{"compound": "molecule of O₂ occupying an interstice in an amorphous oxide of Ga and Zn in the atomic ratio 1:5", "system": "referenced to O₂ gas with the Fermi level at the bottom of the conduction band, in the configuration beside a void that for defect charge 0 is triplet O₂, one oxygen atom bonded to no metal and the other to zinc at 2.38 Å", "method": "DFT-r2SCAN", "remark": "a learned potential made the glass; not checked against measurements, and a related check on crystals missed; without dispersion; one site in one model; includes a lasting rearrangement of the glass", "formation energy (charge -2) [eV]": -1.23}
{"compound": "SiHF₂* dissociation to SiHF* and F* on C54-phase TiSi₂(131) with mixed Si/Ti termination (indexed with a < b < c)", "method": "RPBE//rev-vdW-DF2", "remark": "not checked against measurements", "reaction energy (each species adsorbed separately) [eV]": -0.45}
{"compound": "MoOCl4 adsorbed on TiN(111), with a full layer of NH in the places of the next N", "system": "coverage 1.08 per nm², intact", "method": "r²SCAN+rVV10", "remark": "an idealized termination", "deformation energy of the surface [eV]": 0.11, "deformation energy of the adsorbate [eV]": 0.22, "interaction energy of the deformed adsorbate and surface [eV]": -3.21, "nonlocal dispersion term of the adsorption energy [eV]": -0.48, "zero-point energy change on adsorption [eV]": 0.00, "highest harmonic wavenumber of the adsorbate [cm-1]": 1066}
{"compound": "Cu₂O(100) with 5.6 bridging OH/nm² (model of native copper oxide)", "system": "reaction [C2H5O]* + Hf(NMe2)4 → NMe2* + [C2H5O]Hf(NMe2)3 (Hf(NMe2)4 = tetrakis(dimethylamido)hafnium) at a full inhibitor layer of ethanol (bound by EtOH + OH* → C2H5O* + H2O; 5.6 per nm²), less one molecule per cell,, 1.43 nm² surface unit cell", "method": "HSE06-D3(BJ)//r²SCAN+rVV10", "remark": "not checked against measurements; in the adsorbed product the ligand only bridges to the surface; other bonds change too", "reaction energy (from the separated reactants to the adsorbed products) [eV]": 1.36}
{"compound": "gas-phase dissociation GeHMe⁻ → GeMe⁻ + H", "method": "ωB97M-V//ωB97X-D3(BJ)", "remark": "not checked against measurements", "dissociation energy at 0 K [eV]": 2.88}
{"compound": "CoSi₂", "space_group": "Fm3̄m", "system": "O atoms dispersed at random in the lattice interstices, concentration of 2.9 per 100 host sites", "method": "DFT-PBEsol", "shortest distance from O to the nearest O [Å]": 2.54, "shortest distance from O to the nearest Co [Å]": 1.90, "shortest distance from O to the nearest Si [Å]": 1.67, "shortest distance from Co to the nearest Co [Å]": 3.60, "shortest distance from Co to the nearest Si [Å]": 2.13, "shortest distance from Si to the nearest Si [Å]": 2.43}
{"compound": "wurtzite AlN", "system": "Hᵢ defect, q = +1", "method": "HSE06 (partly with r²SCAN force constants) + T-matrix", "remark": "not checked against measurements; the defect's scattering is probably a little low; a weak resonance can come from the cell's size; rough, as an atom is too loosely held to be harmonic", "resonant phonon-scattering frequency [THz]": 3.3}
{"compound": "Cl_i in a-In-Zn-O (In:Zn = 1:3)", "system": "form at this site for q = -1: chloride ion, bonds: Cl–Zn 2.49 Å and Cl–In 2.83 Å, E_C − E_F = 0 eV, reference: ½Cl₂", "method": "DFT-r2SCAN", "remark": "a learned potential made the glass; not checked against measurements; one site in one model", "formation energy (charge -1) [eV]": -0.77}
{"compound": "amorphous InGaZnO4 of low density (5.24 g/cm³)", "system": "O atom (neighbours Ga at 1.81 Å (which has 3 O), Zn at 1.94 Å (4 O), Zn at 1.95 Å (4 O); 2.88 Å from the defect) at an O vacancy (charge +1; the missing O was bonded to 2 Ga and 1 Zn; nearest metals Ga at 1.7 Å, Ga at 1.8 Å, Zn at 3.3 Å, Ga at 3.9 Å and In at 3.9 Å)", "method": "LAK on r²SCAN geometries", "remark": "not checked against measurements; a learned potential made the glass; this form is never the stable one in HSE06", "isotropic ¹⁷O hyperfine coupling [MHz]": -44.0, "principal ¹⁷O hyperfine value (smallest in size) [MHz]": -33.1, "principal ¹⁷O hyperfine value (middle in size) [MHz]": -33.7, "principal ¹⁷O hyperfine value (largest in size) [MHz]": -65.3}
{"compound": "(101̄4) twin boundary of WC-structured MoP", "method": "RPBE", "remark": "not checked against measurements; a lower structure may exist", "grain boundary energy [J/m²]": 1.460}
{"compound": "amorphous In-Ga-Zn-O (In:Ga:Zn = 3:1:2)", "system": "In atom (neighbours O at 2.12, 2.12, 2.20 and 2.20 Å; H at 1.84 Å; nearest metal Ga at 3.19 Å; 1.84 Å from the defect) at an O vacancy holding two H (charge +2; as one H on metal and a hydroxyl; the missing O was bonded to 2 In, 1 Ga and 1 Zn; nearest metals In at 2.0 Å, In at 2.2 Å, Ga at 2.2 Å, Zn at 2.9 Å and Ga at 3.4 Å)", "method": "DFT-r2SCAN", "remark": "such values missed their lab check, which had only other elements; a learned potential made the glass", "quadrupole coupling C_Q of ¹¹⁵In [MHz]": -158, "field-gradient asymmetry η": 0.57}
{"compound": "the gas-phase reaction SiF3N(CH3)2 → CH3NCH2 + SiHF3", "method": "ωB97M(2)//PBE0-D3(BJ)", "remark": "the same calculation in ωB97M-V missed its lab check on main-group barriers", "activation enthalpy at 298 K (one step) [kJ/mol]": 332.1}
{"compound": "methylated amorphous SiO2 (a model of SiOCH), with 2.8 Si-CH3 and 1.4 OH per nm²", "system": "inhibitor layer of butyltrihydroxysilane (bound by Si(nBu)(OH)3 → SiC4H11O3* + H*, opening a bond of the surface), 1.45 nm² cell, 0.7 molecules per nm²", "method": "r²SCAN+rVV10", "remark": "one patch of a glass that a learned potential made; the slab may have a lower form", "highest occupied level of the slab (relative to vacuum) [eV]": -7.23, "lowest unoccupied level of the slab (relative to vacuum) [eV]": -1.30}
{"compound": "H₃PO₄-assisted hydrolysis of the Si–O bond in the SiO₂ cluster model Si(OSiH₃)₂F-OSiH₃ in aqueous solution", "system": "1 M etchant, 3 more waters treated explicitly, associative channel", "method": "ωB97M-V/SMD//B3LYP-D4", "remark": "this method missed its lab check; in ωB97M-V/SMD it lies below a neighboring minimum, so is no barrier from that side", "Gibbs energy of the second transition state relative to the separated reactants (H transfer, 25 °C) [kJ/mol]": 57.0, "Gibbs energy of the third transition state relative to the separated reactants (H transfer, 25 °C) [kJ/mol]": 61.9, "Gibbs energy of the fourth transition state relative to the separated reactants (Si-O breaks, 25 °C) [kJ/mol]": 57.7}
{"compound": "an isolated pair of neutral Te and La atoms", "system": "lowest electronic state found, relative to the separate atoms", "method": "scalar-relativistic Hartree-Fock", "remark": "not checked against measurements", "interaction energy (0.8 Å apart) [eV]": 804.1, "interaction energy (0.9 Å apart) [eV]": 518.0, "interaction energy (1 Å apart) [eV]": 340.7, "interaction energy (1.1 Å apart) [eV]": 231.6, "interaction energy (1.2 Å apart) [eV]": 161.9, "interaction energy (1.3 Å apart) [eV]": 114.7}
{"compound": "Si(100)-(2×1), with one OH and one H on each dimer, and every OH on the same side of the row", "system": "reaction O-H* + O-Si(SiCl3)Cl2* → (O)2Si(SiCl3)Cl* + HCl (later ligand exchange; following O-H* + Si2Cl6 → O-Si(SiCl3)Cl2* + HCl; the grafted Si is bonded to one O of the surface; SiCl3 = trichlorosilyl), 1.18 nm² cell", "method": "rev-vdW-DF2//r²SCAN+rVV10", "remark": "not checked against measurements; includes a rearrangement after desorption; may be largely strain", "desorption energy of the gaseous product [eV]": -0.25}